Calculated properties

According to GGA-PBEsol, Al6MoTi (space group P4/mmm, no. 123) has a Wulff-shape surface energy Σγ_hkl A_hkl/ΣA_hkl of 1.721 J/m^2, a flatness of the equilibrium crystal shape of 1, an elongation of the crystal's equilibrium form of 1.09, a degree of sphericity of the equilibrium crystal habit of 0.93 and an E_form (5 nm NP) of -0.144 eV/atom.
According to r²SCAN, Gd7O16OsSc8 (space group R3m, no. 160) has a bulk modulus of 120 GPa.
At the HSE level, K2MgTe2 (space group Ibam, no. 72) shows a calculated E_gap of 3.17 eV.
According to HSE, AgN2Sb (space group I-42d, no. 122) has a calculated minimum direct band gap of 0.51 eV.
According to r²SCAN, a Ge4Mn4YZr(101) slab (space group P4/mmm, no. 123) has a surface energy γ of 1.24 J/m^2.
At the r²SCAN level, the (111) surface of CoPd3 (space group Pm-3m) (remark: on (111), O next to Co, H to Pd) shows a ΔE‡_diss(H2O*, r²SCAN) of 0.83 eV, a dissociative adsorption barrier of gas-phase H2O (r2SCAN) of 0.25 eV and a r2SCAN saddle-point energy for H2O dissociation of 0.254 eV.
At the r²SCAN level, a F32Hg7Rb16Ti(110) slab (space group P4/mmm, no. 123) shows a surface energy γ of 0.12 J/m^2.
At the r²SCAN+rVV10 level, a Cd2Cs3HgSe9Y3(110) slab (space group Cmcm, no. 63) shows a surface energy γ of 0.39 J/m^2.